Calculated properties

1. LaTaSi (space group P4/nmm): DFT (r2SCAN) shear modulus 41 GPa, Young's modulus 104 GPa